Calculated properties

Compound & Space group & Case & Method & Remark & Result \\
\hline
Nb3WO8 & C2/m, no. 12 & - & PBE & doubtful: the average over energy may be far from the value at the Fermi level itself, and can even change the other way & density of states within about 0.4 eV of the Fermi level 0.448 states/eV per atom \\
θ-Al2Cu & - & - & LDA & - & density of states within about 0.4 eV of the Fermi level 0.335 states/eV per atom \\
MnFeNi6 & P4/mmm, no. 123 & -2.25% equibiaxial strain in (110) & BLYP & - & density of states within about 0.4 eV of the Fermi level 0.848 states/eV per atom; spin polarisation near the Fermi level -18.78 %; largest spin moment on one atom 2.984 μB \\
SnSiGe2 & Pm & +1.5% biaxial strain in the (100) plane, other dimensions held & r2SCAN & - & density of states within about 0.4 eV of the Fermi level 0.047 states/eV per atom; energy relative to the unstrained cell 5.064 meV/atom; mean in-plane stress, positive in tension 2.298 GPa \\
Al4HfZrC5 & R3m & +1.6% biaxial strain in the (0001) plane & PBE & - & density of states within about 0.4 eV of the Fermi level 0.155 states/eV per atom; energy relative to the unstrained cell 8.583 meV/atom; mean in-plane stress, positive in tension 6.932 GPa \\
Zr3CN2 & C2/m, no. 12 & shear strain of +3.6% between the [001] and [010] directions & WC & - & density of states within about 0.4 eV of the Fermi level 0.287 states/eV per atom \\
Ag2CuHgAs2S6 & P1, no. 1 & - & r2SCAN & - & density of states within about 0.4 eV of the Fermi level 0.395 states/eV per atom \\
Pt2HgTe3 & P-3m1, no. 164 & - & LAK & - & density of states within about 0.4 eV of the Fermi level 0.224 states/eV per atom \\
WV3O8 & C2/m, no. 12 & - & MS2 & - & density of states within about 0.4 eV of the Fermi level 0.264 states/eV per atom; spin polarisation near the Fermi level 90.78 %; largest spin moment on one atom 1.624 μB \\
Co6Ir & P-3m1, no. 164 & - & PBEsol & - & density of states within about 0.4 eV of the Fermi level 1.077 states/eV per atom; spin polarisation near the Fermi level -29.30 %; largest spin moment on one atom 1.620 μB \\
Cu7AuIn4 & P2/m, no. 10 & - & r2SCAN & - & density of states within about 0.4 eV of the Fermi level 0.222 states/eV per atom \\
Ba2SbVO6 & P4/mmm, no. 123 & FM ordering & PBE & doubtful: the average over energy may be far from the value at the Fermi level itself, and can even change the other way & density of states within about 0.4 eV of the Fermi level 0.293 states/eV per atom \\